low-density a-InGaZnO4 model with ρ = 5.24 g·cm⁻³, H atom (neighbours In at 1.86 Å (which has 5 O), In at 2.09 Å (4 O); nearest O at 2.53 and 2.59 Å) at interstitial H (charge -1; as H on metal; nearest metals In at 1.9 Å, In at 2.1 Å, Ga at 3.1 Å, Ga at 3.1 Å and Zn at 3.4 Å) by r2SCAN (remark: such values missed their lab check, which had only other elements; a learned potential made the glass; usually not the lowest form at this charge) -> quadrupole coupling C_Q of ²H 0.032 MHz, field-gradient asymmetry η 0.87